[DFT-HSE06] Rb2CuNiCl6 in I4/mmm: calculated band-gap energy = 2.4 eV
[DFT-HSE06] TlFeI3 in Pnma: calculated band-gap energy = 2.8 eV
[DFT-HSE06] Ba2LaFe3O9 in P-3m1: calculated band-gap energy = 0.6 eV
[DFT-r2SCAN] Ta4Nb3Cr in P4/mmm: calculated band-gap energy = 0.0 eV
[DFT-HSE06] Sr3ZnAl4O10 in Pca21: calculated band-gap energy = 5.4 eV
[DFT-HSE06] CdBeTe2 in Cm: calculated band-gap energy = 2.5 eV
[DFT-HSE06] Sr4CeHfO8 in P2/m: calculated band-gap energy = 4.3 eV
[DFT-HSE06] LiCrS2 in P-3m1: calculated band-gap energy = 2.5 eV
[DFT-HSE06] NaScVF6 in P42nm: calculated band-gap energy = 3.8 eV
[DFT-HSE06] KGd(BH4)4 in P21/c: calculated band-gap energy = 5.8 eV
[DFT-HSE06] Li3SbO4 in P2/c: calculated band-gap energy = 5.2 eV
[DFT-r2SCAN] Ca3Ag8 in Im-3m: calculated band-gap energy = 0.0 eV